PBEsol, with HSE06's band energies run on As₂SrZn₂ in P3̄m1, trigonal finished: n-type weighted mobility μn(md*/m0)^(3/2) = 130 cm2/V·s, mobility of electrons along the unique axis c of a uniaxial crystal = 13 cm2/V·s
r2SCAN run on GeO₈Zr₃ in I4̄2m, tetragonal finished: high-frequency dielectric constant ε∞ = 4.78, lowest zone-centre optical mode frequency = 134 1/cm, wavenumber of the highest vibrational mode at the Brillouin zone center with TO–LO splitting = 797 1/cm
Boltzmann equation in PET-MAD, on a structure that the potential relaxed and DFT didn't run on GeHg₂P₄Pb in I4̄, tetragonal, temperature: 300 finished: average κL at 300 K (MLIP, BTE) = 2.80 W/(m·K), phonon thermal conductivity in the direction of highest conductivity at 300 K from Boltzmann transport calculations with an ML potential = 2.92 W/(m·K), lowest directional lattice thermal conductivity at 300 K from the Boltzmann transport equation with a machine-learning interatomic potential = 2.56 W/(m·K), anisotropy factor κ_lat(max)/κ_lat(min) at T = 300 K from the BTE with MLIP force constants = 1.14, orientation-averaged phonon thermal conductivity at 300 K excluding phonon-isotope scattering (BTE with MLIP force constants) = 2.82 W/(m·K), MLIP-BTE average phonon linewidth normalized by frequency at 300 K = 1.28 %
Boltzmann equation in r2SCAN run on Cd₂MgS₃ in Cmc2₁, orthorhombic finished: relative coherence contribution to the lattice thermal conductivity at 300 K (BTE, r2SCAN) = 1.24 %, κL,max/κL,min at 300 K (r2SCAN, BTE) = 1.19, lattice thermal conductivity along the least conductive direction at 300 K (BTE, r2SCAN) = 6.34 W/(m·K), mean phonon Γ/ω at 300 K (r2SCAN BTE) = 1.37 %, orientationally averaged κ_lat at 300 K from r2SCAN = 6.9 W/(m·K)
r2SCAN+rVV10 run on ordered Hg₀.₈Zn₀.₂Te in R3m, rhombohedral finished: K0 = 44 GPa
r2SCAN+rVV10 run on wurtzite indium antimonide finished: K0 = 46 GPa [lab value: InSb (zincblende, F-43m): bulk modulus = 47 GPa]
r2SCAN run on Sc4Ni2In5 in P2/m finished: shear modulus of elasticity = 44 GPa, elastic modulus (E) = 112 GPa
r2SCAN run on Al₄CoSc₂Si₂ in I4/mmm, tetragonal finished: mass per unit volume = 3.52 g/cm^3, signed distance to the hull of all other phases (positive above) = -10 meV per atom, atomization energy per atom = 4.64 eV/atom, N(EF) = 0.23 per eV per atom
r2SCAN run on Ca₂NdO₆Ta in Pc, monoclinic finished: electronic contribution to the dielectric constant from r2SCAN = 4.07
rev-vdW-DF2 run on Ga₂Mg₂Se₃Te₂ in P3̄m1, trigonal finished: mass per unit volume = 4.77 g/cm^3, signed distance to the hull of all other phases (positive above) = 2 meV per atom
PBEsol run on GaHfZn in P6̄m2, hexagonal, (112̄0) facet finished: work function Φ = 4.59 eV
r2SCAN run on tetragonal lithium metaborate, (110) facet finished: ionization potential (IP) = 6.80 eV
derived from AMSET without the carriers' screening of phonons (r2SCAN's bands fitted to HSE06's, with spin-orbit coupling), and from the phonons' Boltzmann equation (r2SCAN) run on Ag2MgSiS4 in I-42m finished: peak n-type ZT at 900 K with the lattice thermal conductivity scaled from 300 K = 0.65
HSE06 run on BaCuS₃Y in Cmcm, orthorhombic finished: κph(300 K) along a from HSE06 Boltzmann transport calculations = 3.59 W/(m·K), BTE-calculated LTC along the b axis at 300 K using HSE06 = 1.77 W/(m·K), κL along c at 300 K (HSE06, phonon BTE) = 1.98 W/(m·K), phonon mean free path at which the normalized cumulative κL reaches 0.5 (BTE with HSE06, T = 300 K) = 16.5 nm, isotopically pure mean κL at 300 K (HSE06, BTE) = 2.46 W/(m·K), 4-phonon scattering normalised by total scattering for heat-transporting modes at 300 K (phonon Boltzmann equation, HSE06 hybrid DFT) = 11.8 %
G₀W₀@r2SCAN run on ordered Ta₀.₇₅Nb₀.₂₅ in Fm3̄m, cubic finished: G0W0 electron lifetime at 2 eV = 7.0 fs, hot-electron inelastic mean free path at 2 eV calculated with G0W0 = 5.0 nm, hot-electron inelastic mean free path at 5 eV calculated with G0W0 = 0.8 nm, G0W0 hole lifetime at 2 eV = 2.7 fs, hole IMFP at 2 eV (G0W0) = 1.2 nm
Boltzmann equation in r2SCAN+rVV10 run on Ga₄Sb₂SnTe in I4̄, tetragonal, temperature: 300, grain: 20 finished: Tr(κL)/3 at 300 K from DFT (r2SCAN) and the Boltzmann transport equation = 13.12 W/(m·K), lattice thermal conductivity along the least conductive direction at 300 K (BTE, r2SCAN) = 12.71 W/(m·K), κL,max/κL,min at 300 K (r2SCAN, BTE) = 1.05, mean phonon Γ/ω at 300 K (r2SCAN BTE) = 0.80 %, relative coherence contribution to the lattice thermal conductivity at 300 K (BTE, r2SCAN) = 1.00 %, average lattice thermal conductivity at 300 K for a grain size of 20 nm (r2SCAN+rVV10) = 2.74 W/(m·K)